DFT results

We ran revPBE0+SOC on InGa$_5$ScSb$_7$ in R3m and found that its calculated E$_g$ (direct) is 0.990 eV.